Simulation summary

Within r2SCAN with HSE06 band edges, the point defect O_Sb in half-Heusler ScPdSb (at the chemical potential limit most favorable to the defect) is found to have an E_f(q = 0, EF = E_VBM) of 4.74 eV, an E_f(q = -1, EF = E_VBM) of 4.76 eV, an E_f(q = -2, EF = E_VBM) of 5.23 eV and an E_f(q = -3, EF = E_VBM) of 5.89 eV.